Calculated properties

r2SCAN run on Zn2SnO4 (P4122) with W on 12.5% of the Sn sites (1.5×10²¹ cm⁻³), periodic array of neutral dopants, at the undoped r2SCAN lattice, no spin-orbit coupling (remark: not checked against measurements; dopant states pin the Fermi level, so the carrier count is an estimate) finished: percentage contribution of tungsten to the conduction band minimum (CBM) = 3.2 %, energy of the minority-spin conduction band edge relative to the majority-spin edge = 0.041 eV